Simulation summary

Within rev-vdW-DF2, Cu(111) with one Cu atom 2.1 Å below the surface replaced by In (remark: this method missed its lab check on pure metals) is found to have a substitution energy of In for Cu (In referenced to gas-phase InH₃ minus 3/2 H₂, Cu to solid Cu) of -1.63 eV and an energy change on moving the impurity to this site from an equivalent site 4.1 Å below the surface of 0.03 eV.
Within optB88-vdW//rev-vdW-DF2, the reaction Ir(acac)(CO)2* → Ir(CO)2* + acac* on Ir(111) precovered with 2.5 acac per nm² (1.61 nm² cell, acac: acetylacetonate) (remark: the same calculation in rev-vdW-DF2 missed its lab check on clean surfaces' barriers; DFT didn't follow the whole path) is found to have an activation energy (Ea) relative to the adsorbed reactant state of 1.35 eV, a transition-state energy referenced to the vapor-phase reactant of -0.34 eV and a coverage-induced shift of the transition-state energy from its clean-surface value, both relative to the gas phase of 1.45 eV.
Within r2SCAN+rVV10, the reaction Si-O + HCl → Si-Cl + H-O of one molecule with one Si-O bond in fluorosilicate glass (SiOF) with 7% F (modelled as Si36F8O68) (at one 1.62 Å bond picked as typical, with the attacked Si bonded to 4 O, and the leaving O to 2 Si at an angle of 142° to the bond, with the molecule beside it, before it reacts) (remark: the glass is a bond-switching model) is found to have a distance between the attacked Si and the leaving O of 1.62 Å, a distance of the molecule's chlorine atom from the attacked silicon atom of 5.74 Å, a separation of the migrating hydrogen from the molecule-derived chlorine of 1.29 Å and a leaving O–transferred H separation of 5.73 Å.
The complex formed by a chlorine dopant on an oxygen site and a nitrogen dopant on an oxygen site (ClO–NO) in monoclinic ZrO₂ (P2₁/c) (most favourable atomic arrangement for each defect charge) was studied in HSE06 (remark: the supercell may bias an open shell's anisotropy; unreliable, as a carrier is only weakly bound; not checked against measurements), where its change in charged-state formation energy at EF = VBM, q = -1, hydrostatic ΔV/V = -1.5% equals 126 meV, its change in charged-state formation energy at EF = VBM, q = -1, hydrostatic ΔV/V = +1.5% equals -140 meV, its strain-induced shift in formation energy under -2% in-plane biaxial strain on (001), q = -1, EF = E_VBM equals 717 meV, its strain-induced shift in formation energy under +2% in-plane biaxial strain on (001), q = -1, EF = E_VBM equals -549 meV, its ΔE^f (q = -1, EF = Ev, σ ∥ [100], ε = -1%) equals 62 meV and its ΔE^f (q = -1, EF = Ev, σ ∥ [100], ε = +1%) equals -69 meV.
Within transition-state theory on HSE06-D3(BJ)//r2SCAN+rVV10, the reaction Ru(tmm)(CO)3 → Ru(tmm)(CO)2* + CO (Ru(tmm)(CO)3 = tricarbonyl(trimethylenemethane)ruthenium) at a full inhibitor layer of butyltrihydroxysilane (bound by Si(nBu)(OH)3 → SiC4H11O3* + H*; 2.8 per nm²), less one molecule per cell, on methylated amorphous SiO2 (a model of SiOCH), with 2.8 Si-CH3 and 1.4 OH per nm² (1.45 nm² cell, gas at 10 Pa) (remark: not checked against measurements; from a constrained structure, not a true saddle; one patch of a glass that a learned potential made; the slab may have a lower form; with estimated vibrations) is found to have a log10 k_fwd (k_fwd in s⁻¹, adsorbed reactant) at 250 °C of -7.5.
the gas-phase dissociation of the weakly bound complex CuCl(OH₂)⁻ into Cu(OH₂) and Cl⁻ was studied in ωB97M-V//ωB97X-D3(BJ) (remark: not checked against measurements), where its energy of dissociation at 0 K equals 1.71 eV.
an extra H atom in amorphous Ti35Si22N43 (in one cell, at the most stable site, with nearby atoms Ti 1.89, Ti 1.89, N 2.61 Å away, without zero-point energy) was studied in RPBE on rescaled r2SCAN geometries (remark: not checked against measurements; a learned potential made the glass), where its solution energy Es per dissolved atom at the energetically preferred site, from H₂ gas equals -0.14 eV.
A P atom (bonded to 3 H, and to Rh of the surface) of intact adsorbed PH3 on uncovered (111) face of rhodium (at a coverage of 1.01/nm²) was studied in RPBE ΔSCF on r2SCAN+rVV10 geometries (remark: not checked against measurements; at best metastable, as a reacted form is lower), where its P 2p3/2 CLS relative to P coordinated to 3 H in an isolated PH₃ molecule, with the pre-adsorption surface work function added equals -1.38 eV.
the gas-phase dissociative ionization e⁻ + Ni(CO)3(NMe3) → Ni(CO)2(NMe3)⁺ + CO + 2 e⁻ was studied in ωB97M-V//ωB97X-D3(BJ) (remark: not checked against measurements; far from the other functionals; the double hybrid and the other functionals disagree), where its thermochemical threshold at 0 K equals 7.15 eV.
A full inhibitor layer of 1,3-dimethylimidazol-2-ylidene (bound by IMe → C5H7N2* + ½ H2) on clean (110) facet of Mo (inhibitor coverage 2.6 nm⁻² (molecules), 1.54 nm² cell) was studied in r2SCAN+rVV10, where its electronic work function (eWF) equals 2.35 eV.
Within r2SCAN+rVV10, HfCl4 adsorbed on hydroxylated β-Ga2O3(010), with 5.8 terminal OH and 5.8 bridging OH per nm² (coverage 0.73 per nm², intact) (remark: not checked against measurements) is found to have an adsorption energy E_ads (negative = exothermic) of -2.52 eV.
Within LAK ΔSCF on r2SCAN geometries, the nearest metal to an H on metal at an O vacancy holding two H (charge +2) in non-crystalline InGaZnO₄ formed by cooling at 3 kelvin per picosecond (remark: not checked against measurements; a learned potential made the glass; without the cell's charged background, about 0.2 eV higher per unit of positive charge; some sites include a lasting rearrangement of the glass) is found to have a Ga 2p BE shift vs. the defect-free film's Ga mean (average of 5 Ga sites) of 0.22 eV, a minimum Ga 2p core-level shift (CLS) across 5 Ga sites, referenced to the mean Ga binding energy in the defect-free film of -0.04 eV and a Ga 2p BE shift vs. the defect-free film's Ga mean (highest of 5 sites occupied by Ga) of 0.44 eV.
SiH4 adsorbed on 2×1-reconstructed Ge(100) with both atoms of each dimer terminated by one H apiece (A = 1.28 nm², P = 10 Pa) was studied in transition-state theory on HSE06-D3(BJ)//r2SCAN+rVV10 (remark: not checked against measurements), where its log10 θ_mol,eq (fractional, non-reactive) at 250 °C equals -7.2.
a free-standing (101) film of 6 cation layers cut from rutile (P42/mnm) TiO2 (bare) was studied in LDA on r2SCAN+rVV10 geometries (remark: not checked against measurements), where its surface energy (mean of both faces) equals 1.36 J m⁻² and its magnitude of the vacuum potential step across the slab equals 0.01 eV.
Within PBE0-D3(BJ)//ωB97X-D3(BJ), dissociative ionization of gaseous OsO₂F into OsOF + O⁺ + 2 e⁻ by electron impact (remark: not checked against measurements) is found to have a thermochemical threshold at 0 K of 19.89 eV.
Within r2SCAN+rVV10, a free-standing (101) film of 6 cation layers cut from tetragonal (P42/nmc) HfO2 (indexed on a 3.6 × 3.6 × 5.2 Å cell, with 2 H2O taken up on each face per 45 Å² cell) (remark: not checked against measurements; sensitive to the arrangement of H) is found to have a mean bond distance of OH bridging 2 cations on the side with the higher vacuum level of 2.12 Å and an average Bader charge of OH bonded to 2 cations on the surface with the higher vacuum level of -0.68 e.
Within optB88-vdW//rev-vdW-DF2, Co(acac)3 adsorbed on Co/Si-terminated CoSi(100) (acac: acetylacetonate) (remark: the same calculation in rev-vdW-DF2 missed its lab check on binding energies) is found to have a harmonic free energy of adsorption at 10 Pa and 200 °C of -0.66 eV, a harmonic free energy of adsorption at 10 Pa and 300 °C of -0.30 eV and a harmonic free energy of adsorption at 10 Pa and 400 °C of 0.05 eV.
Within r2SCAN+rVV10 on rescaled rev-vdW-DF2 geometries, Nb(110) with one Nb atom 4.6 Å below the surface replaced by F (off-site relaxation of F) (remark: the same calculation in rev-vdW-DF2 missed its lab check on pure metals) is found to have a substitutional formation energy E_f (μ_F from gaseous HF minus 1/2 H₂, μ_Nb from bulk solid Nb) of 1.61 eV.
Within HSE06, an O vacancy with 2 N in place of 2 O beside it near the interface of amorphous Al2O3 on amorphous InGa3Zn2O8 (0.3 Å into the amorphous InGa3Zn2O8 from interface 1) (remark: one site in one model) is found to have a total spin moment in charge state +3 of 1 μ_B and a maximum Hirshfeld spin moment on a single atom (N), charge state +3 of 0.41 μ_B.
Within r2SCAN+rVV10, rutile TiO2 with 4 interstitial H and 1 Ti vacancy in 8 formula units (lowest arrangement found, stress-free, space group P1) (remark: not checked against measurements) is found to have a d_min of H bonds of 0.974 Å and an effective number of nearest neighbors around H of 1.
Within r2SCAN+rVV10, the band of the symmetric N-H stretch of hydrogen-bonded NH2 bonded to two Si (one mode per cell) at the reacting site after the step N-MoCl4* + NH3 → N-MoCl3(NH2)* + HCl (earlier: MoCl5 binds at N-H and loses Cl as HCl; one surface proton had also moved) on β-Si₃N₄(0001) with surface densities of 6.0 nm⁻² for NH₂ and 6.0 nm⁻² for NH (slab model with a cell area of 1.5 nm²) (remark: not checked against measurements; the product may have lower forms) is found to have a surface-normal component of the infrared intensity per cell of 200 km/mol.
Within PBEsol on r2SCAN geometries, Mo interstitial in a-Si₄O₅N₂ (midgap Fermi level) (remark: not checked against measurements; a learned potential made the glass; no lower charge was tried) is found to have an energetically favored charge state of 0.00 e.
Within r2SCAN + T-matrix and Boltzmann transport, an iron dopant on a silicon site (FeSi) in 3C-SiC (F-43m) (net charge +1, 1 unpaired e⁻, 1E20 defects/cc, free-carrier scattering omitted) (remark: this method missed its lab check on dopants that give free carriers; the defect's scattering is probably a little low; leaves out scattering by the defect's spin or reorientation) is found to have an average phonon-defect scattering rate at 2 THz due to force-constant changes only of 0.062 ns⁻¹, an average phonon-defect scattering rate at 3 THz due to force-constant changes only of 0.33 ns⁻¹, an average phonon-defect scattering rate at 4 THz due to force-constant changes only of 1.1 ns⁻¹, an average phonon-defect scattering rate at 6 THz due to force-constant changes only of 5.6 ns⁻¹, an average phonon-defect scattering rate at 8 THz due to force-constant changes only of 48 ns⁻¹ and an average phonon-defect scattering rate at 12 THz due to force-constant changes only of 52 ns⁻¹.
Within transition-state theory on CCSD(T)//PBE0-D3(BJ), the gas-phase reaction Ti(NMe2)4 + H2S → Ti(NMe2)3(SH) + HNMe2 (remark: not checked against measurements; the barrier from the reactants' complex may be much higher) is found to have a common logarithm of the pseudo-unimolecular rate constant in s⁻¹ at 200 °C with the co-reactant at 100 Pa of 2.0, a common logarithm of the pseudo-unimolecular rate constant in s⁻¹ at 300 °C with the co-reactant at 100 Pa of 2.1 and a common logarithm of the pseudo-unimolecular rate constant in s⁻¹ at 400 °C with the co-reactant at 100 Pa of 2.2.
Within ωB97M-V//ωB97X-D3(BJ), gaseous RuI(CO) (name: carbonyliodoruthenium) (remark: not checked against measurements; probably a little low, as the bonds to iodine come out too short) is found to have an anion vertical electron detachment energy (VEDE) of 2.81 eV.
the gas-phase dissociation Mo(NtBu)(OH)2 → Mo(OH)2 + NtBu was studied in B2GP-PLYP-D3(BJ)//ωB97X-D3(BJ) (remark: not checked against measurements; a ground state's spin is unsure), where its BDE at 0 K equals 5.25 eV.
Within rev-vdW-DF2, surface-bound CH₃CHC on silicon-terminated C54-TiSi₂(111) is found to have a nearest surface Si distance from adsorbate C of 1.85 Å, a nearest surface Ti distance from adsorbate C of 2.26 Å, a longest C-C bond length in the adsorbate of 1.50 Å and a C-H bond length of the adsorbed species of 1.10 Å.
An ordered monolayer of the phosphonic acid C11H25O3P (R-PO(OH)2 → RPO3H* + ½ H2, R = undecyl) on clean W(110) single-crystal surface (2-molecule cell, 4.04 molecules/nm²) was studied in rev-vdW-DF2 (remark: this kind of calculation missed its lab check; such tilts were far too large), where its average cant angle of the tails, measured from the surface normal equals 44 deg.
A C atom (bonded to 3 H and C) of intact adsorbed acetic acid on bare Al(111) (coverage 0.91 per nm²) was studied in PBEsol ΔSCF on r2SCAN+rVV10 geometries (remark: not checked against measurements), where its C 1s core-level shift relative to C bonded to 3 H and one C in gas-phase AcOH after adding the work function of the adsorbate-free surface equals -2.32 eV.
Cobalt hopping between interstitial positions in wurtzite GaN (P6₃mc) (path: the lowest for long-range travel within one plane, charge +2) was studied in PBEsol (remark: the supercell may bias an open shell's anisotropy; not checked against measurements), where its strain derivative of the migration barrier for biaxial strain in the (001) plane (tensile positive) equals 7 meV/%, its minimum strain derivative of the migration barrier over orientations, uniaxial stress along [100] (tensile strain positive) equals -16 meV/% and its max. dE_m/dε over orientations (uniaxial stress ∥ [100], tensile ε > 0) equals 38 meV/%.
the gas-phase dissociation CHClI⁺ → CHCl⁺ + I was studied in ωB97M-V//ωB97X-D3(BJ) (remark: not checked against measurements), where its energy of dissociation at 0 K equals 3.40 eV.
V_O + S near the interface of a-SiO₂ on a-InGaZnO₄ (model 2) (1.3 Å into the a-InGaZnO₄ from interface 2) was studied in HISS (remark: one site in one model; a metastable level in HSE06; the glass itself may hold the carrier; includes a wider rearrangement of the stack; an unsure charge correction; its depth differs with its charge; the same calculation in HSE06 missed its lab check), where its defect level (+4/+3) above EV of a-InGaZnO₄ equals 3.21 eV.